Computed values

formula; space group; system; method; remark; phonon frequency at 50% cumulative lattice thermal conductivity [THz]; phonon MFP Λ at κ_cum/κL = 50% [nm]
zinc-blende indium phosphide; F-43m, no. 216; W substitutional on In, 1 × 10²⁰ cm⁻³ neutral defects, each with 1 unpaired spin, at 300 K within the RTA; HSE06 (partly with r2SCAN force constants) + T-matrix and Boltzmann transport; "the same calculation in r2SCAN missed its lab check; leaves out scattering by the defect's spin or reorientation; from a small supercell, whose images affect the defect strongly"; 1.3; 530
bixbyite indium oxide; -; interstitial Ni atom, +4 charge state, 1 × 10²⁰ defects per cm³, at 300 K within the relaxation time approximation, excluding scattering by free carriers; HSE06 (partly with r2SCAN force constants) + T-matrix and Boltzmann transport; "the same calculation in r2SCAN missed its lab check on dopants that give free carriers; the defect's scattering is probably a little low"; 1.2; 150
zinc-blende gallium antimonide; F-43m, no. 216; vacancy on Sb's site, +3 charge state, 1 × 10²⁰ defects per cm³, at 300 K within the relaxation time approximation, excluding scattering by free carriers; r2SCAN + T-matrix and Boltzmann transport; "this method missed its lab check on dopants that give free carriers; the defect's scattering is probably a little low; a lower structure may have been missed; this charge state may not be the stable one"; 0.87; 170
ZB indium arsenide; -; Au substitutional on In, neutral defect with 2 unpaired electrons, concentration 1 × 10²⁰ cm⁻³, T = 300 K, RTA; PBEsol (partly with r2SCAN force constants) + T-matrix and Boltzmann transport; "the same calculation in r2SCAN missed its lab check; leaves out scattering by the defect's spin or reorientation; from a small supercell, whose images affect the defect strongly; the host's gap nearly or wholly closes in this functional"; 0.79; 160
beta-Ga2O3; C2/m; interstitial Ni, charge +2, 2 unpaired electrons, no free-carrier scattering, 1e20 defects/cm³, 300 K, relaxation-time approximation; r2SCAN + T-matrix and Boltzmann transport; "this method missed its lab check on dopants that give free carriers; the defect's scattering is probably a little low; leaves out scattering by the defect's spin or reorientation"; 1.9; 98
diamond-cubic germanium; Fd-3m, no. 227; interstitial Cr atom, RTA at 300 K, q = +1, S = 5/2, n_def = 1×10²⁰ cm⁻³, without phonon–carrier scattering; PBEsol (partly with r2SCAN force constants) + T-matrix and Boltzmann transport; "the same calculation in r2SCAN missed its lab check on dopants that give free carriers; leaves out scattering by the defect's spin or reorientation; the host's gap nearly or wholly closes in this functional; rough, as an atom is too loosely held to be harmonic; sensitive to a small gap between the defect's levels"; 0.90; 620
indium gallium zinc oxide (ZnInGaO4); R3m, no. 160; Fe substitutional on In, modeled as ordered, 1 x 10^20 defects per cm^3 of charge +1 and 4 unpaired spins, ignoring phonon scattering by free carriers, within the RTA at 300 K; r2SCAN + T-matrix and Boltzmann transport; "this method missed its lab check on dopants that give free carriers; the defect's scattering is probably a little low; leaves out scattering by the defect's spin or reorientation; the change in the bonds probably reaches beyond the atoms calculated; the real, disordered material conducts heat much less well"; 1.5; 230
cubic aluminum phosphide; -; Ru substitutional on Al, +1 charge state, 1 × 10²⁰ defects per cm³, at 300 K within the relaxation time approximation, excluding scattering by free carriers; HSE06 (partly with r2SCAN force constants) + T-matrix and Boltzmann transport; "the same calculation in r2SCAN missed its lab check on dopants that give free carriers; the defect's scattering is probably a little low"; 2.4; 98